DFT results

We ran PBEsol+DMFT on Cu6SeS3Cl4 (R3) and found that its largest long-lived d-shell local moment in the paramagnetic state is 0.045 Bohr magnetons, its largest instantaneous d-shell moment m<sub>inst</sub> is 0.512 Bohr magnetons and its quasiparticle mass enhancement 1/Z is 1.033. We ran PBEsol+DMFT on IrRh2Co4Ni (I4/mmm) and found that its largest long-lived d-shell local moment in the paramagnetic state is 0.903 Bohr magnetons, its largest instantaneous d-shell moment m<sub>inst</sub> is 1.686 Bohr magnetons and its quasiparticle mass enhancement 1/Z is 2.160. We ran PBEsol+DMFT on a cadmium dopant on a sodium site in NaTl<sub>2</sub>MnCl<sub>6</sub> (I4/m, no. 87) (1 in 5) and found that its largest long-lived d-shell local moment in the paramagnetic state is 4.268 Bohr magnetons and its largest instantaneous d-shell moment m<sub>inst</sub> is 4.339 Bohr magnetons. When TiNbO<sub>4</sub> (Cm, no. 8) is calculated with PBEsol+DMFT, the largest long-lived d-shell local moment in the paramagnetic state is 0.304 Bohr magnetons and the largest instantaneous d-shell moment m<sub>inst</sub> is 1.438 Bohr magnetons. We ran PBEsol+DMFT on ScTiNi<sub>2</sub> (P4/mmm, no. 123) and found that its largest long-lived d-shell local moment in the paramagnetic state is 0.137 Bohr magnetons and its largest instantaneous d-shell moment m<sub>inst</sub> is 1.629 Bohr magnetons. When the (11-20) surface of Co2AgAl (P3m1) (4.0 Å film) is calculated with PBEsol+DMFT, the largest long-lived d-shell local moment in the paramagnetic state is 1.702 Bohr magnetons and the largest instantaneous d-shell moment m<sub>inst</sub> is 1.901 Bohr magnetons. When a silver dopant on a gallium site in FeCo<sub>2</sub>Ga (Fm-3m, no. 225) (1 in 8) is calculated with PBEsol+DMFT, the largest long-lived d-shell local moment in the paramagnetic state is 2.617 Bohr magnetons and the largest instantaneous d-shell moment m<sub>inst</sub> is 2.813 Bohr magnetons. We ran PBEsol+DMFT on Cr<sub>2</sub>Co<sub>3</sub>Ni<sub>3</sub>S<sub>8</sub> (F222, no. 22) and found that its largest long-lived d-shell local moment in the paramagnetic state is 0.970 Bohr magnetons, its largest instantaneous d-shell moment m<sub>inst</sub> is 1.960 Bohr magnetons and its quasiparticle mass enhancement 1/Z is 1.956. When a manganese dopant on a titanium site in TiPdSi (Pnma, no. 62) (25% Mn) is calculated with PBEsol+DMFT, the largest long-lived d-shell local moment in the paramagnetic state is 3.353 Bohr magnetons and the largest instantaneous d-shell moment m<sub>inst</sub> is 3.547 Bohr magnetons. When VCuAl (I4mm, no. 107) is calculated with PBEsol+DMFT, the largest long-lived d-shell local moment in the paramagnetic state is 0.358 Bohr magnetons and the largest instantaneous d-shell moment m<sub>inst</sub> is 1.946 Bohr magnetons. When a gallium dopant on a tin site in Ta<sub>2</sub>Fe<sub>3</sub>Sn (P6<sub>3</sub>/mmc, no. 194) (1 in 6) is calculated with PBEsol+DMFT, the largest long-lived d-shell local moment in the paramagnetic state is 1.213 Bohr magnetons and the largest instantaneous d-shell moment m<sub>inst</sub> is 2.083 Bohr magnetons. We ran PBEsol+DMFT on Ti<sub>3</sub>CrN<sub>4</sub> (Pmmm, no. 47) and found that its largest long-lived d-shell local moment in the paramagnetic state is 2.166 Bohr magnetons and its largest instantaneous d-shell moment m<sub>inst</sub> is 2.610 Bohr magnetons. We ran PBEsol+DMFT on an iron dopant on a silver site in chalcopyrite silver aluminum sulfide (1 in 8) and found that its largest long-lived d-shell local moment in the paramagnetic state is 2.879 Bohr magnetons and its largest instantaneous d-shell moment m<sub>inst</sub> is 2.919 Bohr magnetons. When MgNi<sub>3</sub>F<sub>8</sub> (R-3m, no. 166) is calculated with PBEsol+DMFT, the largest long-lived d-shell local moment in the paramagnetic state is 1.933 Bohr magnetons and the largest instantaneous d-shell moment m<sub>inst</sub> is 1.950 Bohr magnetons. When a slab model of the (10-10) surface of LaScPd<sub>2</sub>Ga<sub>2</sub> (about 12 Å thick, with In for the outermost Ga) is calculated with PBEsol+DMFT, the largest long-lived d-shell local moment in the paramagnetic state is 0.023 Bohr magnetons, the largest instantaneous d-shell moment m<sub>inst</sub> is 0.776 Bohr magnetons and the quasiparticle mass enhancement 1/Z is 1.005. We ran PBEsol+DMFT on a silver dopant on a copper site in delafossite copper aluminum oxide (R-3m, no. 166) (1 in 16) and found that its largest long-lived d-shell local moment in the paramagnetic state is 0.002 Bohr magnetons and its largest instantaneous d-shell moment m<sub>inst</sub> is 0.368 Bohr magnetons. We ran PBEsol+DMFT on cubic Ba2HfNbO6 (Fm-3m) and found that its largest long-lived d-shell local moment in the paramagnetic state is 0.362 Bohr magnetons, its largest instantaneous d-shell moment m<sub>inst</sub> is 1.475 Bohr magnetons and its quasiparticle mass enhancement 1/Z is 1.385. When a fluorine dopant on a sulfur site (6-fold site) in V<sub>3</sub>S<sub>4</sub> (trivanadium tetrasulfide) (P6<sub>3</sub>/m, no. 176) (1 in 16) is calculated with PBEsol+DMFT, the largest long-lived d-shell local moment in the paramagnetic state is 0.419 Bohr magnetons and the largest instantaneous d-shell moment m<sub>inst</sub> is 1.889 Bohr magnetons. When a selenium dopant on a molybdenum site in cubic BaMoO<sub>3</sub> (1 in 8) is calculated with PBEsol+DMFT, the largest long-lived d-shell local moment in the paramagnetic state is 1.363 Bohr magnetons and the largest instantaneous d-shell moment m<sub>inst</sub> is 2.094 Bohr magnetons. We ran PBEsol+DMFT on La<sub>3</sub>NiAl<sub>5</sub> (P-62m, no. 189) and found that its largest long-lived d-shell local moment in the paramagnetic state is 0.046 Bohr magnetons and its largest instantaneous d-shell moment m<sub>inst</sub> is 1.023 Bohr magnetons. When BaPd<sub>2</sub>Au<sub>4</sub> (I4/mmm, no. 139) is calculated with PBEsol+DMFT, the largest long-lived d-shell local moment in the paramagnetic state is 0.019 Bohr magnetons and the largest instantaneous d-shell moment m<sub>inst</sub> is 0.605 Bohr magnetons. We ran PBEsol+DMFT on Fe<sub>7</sub>Al<sub>4</sub>Ge<sub>6</sub> (Im-3m, no. 229) and found that its largest long-lived d-shell local moment in the paramagnetic state is 1.125 Bohr magnetons and its largest instantaneous d-shell moment m<sub>inst</sub> is 1.949 Bohr magnetons. We ran PBEsol+DMFT on the (10-10) surface of MnHfF6 (R-3) (8.3 Å film) and found that its largest long-lived d-shell local moment in the paramagnetic state is 4.919 Bohr magnetons and its largest instantaneous d-shell moment m<sub>inst</sub> is 4.927 Bohr magnetons. When a phosphorus dopant on a tellurium site in MnZn<sub>3</sub>Te<sub>4</sub> (P-42m, no. 111) (1 in 16) is calculated with PBEsol+DMFT, the largest long-lived d-shell local moment in the paramagnetic state is 4.729 Bohr magnetons and the largest instantaneous d-shell moment m<sub>inst</sub> is 4.760 Bohr magnetons.